| formula | symmetry | system | theory | remark | hole eff. mass (directional harmonic avg.) [m₀] |
|---|---|---|---|---|---|
| alpha-quartz SiO2 | P3221 | at 1.5 GPa | DFT-LDA | doubtful | 3.124 |